DFT results

When AbA/BaB/AcA/CaC-stacked 4-layer WSe2 (sites lettered from the bottom, anions in capitals) is calculated with rev-vdW-DF2 (remark: not checked against measurements), the ΔV (electrostatic potential averaged over atomic sites, layer 2 − layer 1, counted from the bottom) is 9.2 mV, the ΔV (electrostatic potential averaged over atomic sites, layer 3 − layer 2, counted from the bottom) is -51.8 mV and the ΔV (electrostatic potential averaged over atomic sites, layer 4 − layer 3, counted from the bottom) is -10.7 mV.

We ran HSE06 on r2SCAN+rVV10 geometries on a 5-layer stack of MoS2 in AbA CaC BcB AbA BaB stacking (sites lettered from the bottom, anions in capitals) (remark: not checked against measurements) and found that its ΔV (electrostatic potential averaged over atomic sites, layer 2 − layer 1, counted from the bottom) is 57.0 mV, its ΔV (electrostatic potential averaged over atomic sites, layer 3 − layer 2, counted from the bottom) is 51.7 mV, its ΔV (electrostatic potential averaged over atomic sites, layer 4 − layer 3, counted from the bottom) is 50.3 mV and its ΔV (electrostatic potential averaged over atomic sites, layer 5 − layer 4, counted from the bottom) is -6.7 mV.

We ran rev-vdW-DF2 with spin-orbit coupling on AbA-BcB-CbC-BaB-stacked 4-layer MoSe2 (sites lettered from the bottom, anions in capitals) (remark: not checked against measurements) and found that its ΔV (electrostatic potential averaged over atomic sites, layer 2 − layer 1, counted from the bottom) is -43.0 mV, its ΔV (electrostatic potential averaged over atomic sites, layer 3 − layer 2, counted from the bottom) is -2.5 mV and its ΔV (electrostatic potential averaged over atomic sites, layer 4 − layer 3, counted from the bottom) is -61.6 mV.

When 5L WS2 (AbA CaC AcA CbC BcB) (sites lettered from the bottom, anions in capitals) is calculated with rev-vdW-DF2 with spin-orbit coupling (remark: not checked against measurements), the ΔV (electrostatic potential averaged over atomic sites, layer 2 − layer 1, counted from the bottom) is 67.7 mV, the ΔV (electrostatic potential averaged over atomic sites, layer 3 − layer 2, counted from the bottom) is 0.1 mV, the ΔV (electrostatic potential averaged over atomic sites, layer 4 − layer 3, counted from the bottom) is -60.2 mV and the ΔV (electrostatic potential averaged over atomic sites, layer 5 − layer 4, counted from the bottom) is -9.0 mV.

We ran LDA on a 5-layer stack of InSe in AbbA BccB CaaC AbbA BccB stacking (sites lettered from the bottom, anions in capitals) (remark: not checked against measurements) and found that its ΔV (electrostatic potential averaged over atomic sites, layer 2 − layer 1, counted from the bottom) is 8.4 mV, its ΔV (electrostatic potential averaged over atomic sites, layer 3 − layer 2, counted from the bottom) is -6.8 mV, its ΔV (electrostatic potential averaged over atomic sites, layer 4 − layer 3, counted from the bottom) is -12.2 mV and its ΔV (electrostatic potential averaged over atomic sites, layer 5 − layer 4, counted from the bottom) is -33.1 mV.

When a 5-layer stack of BN in Ab Ca Bc Ca Ab stacking (sites lettered from the bottom, anions in capitals) is calculated with r2SCAN+rVV10 (remark: not checked against measurements), the ΔV (electrostatic potential averaged over atomic sites, layer 2 − layer 1, counted from the bottom) is -93.9 mV, the 2D electron density gained by layer 2 from layer 1 beneath it is 2.94 ×10¹² cm⁻², the ΔV (electrostatic potential averaged over atomic sites, layer 3 − layer 2, counted from the bottom) is -118.7 mV, the 2D electron density gained by layer 3 from layer 2 beneath it is 3.25 ×10¹² cm⁻², the ΔV (electrostatic potential averaged over atomic sites, layer 4 − layer 3, counted from the bottom) is 118.7 mV and the 2D electron density gained by layer 4 from layer 3 beneath it is -3.25 ×10¹² cm⁻².

When a 4-layer stack of H-MoTe2 in AbA BcB CaC AcA stacking (sites lettered from the bottom, anions in capitals) is calculated with HSE06 on r2SCAN+rVV10 geometries (remark: not checked against measurements), the ΔV (electrostatic potential averaged over atomic sites, layer 2 − layer 1, counted from the bottom) is -43.2 mV, the ΔV (electrostatic potential averaged over atomic sites, layer 3 − layer 2, counted from the bottom) is -51.4 mV and the ΔV (electrostatic potential averaged over atomic sites, layer 4 − layer 3, counted from the bottom) is -9.3 mV.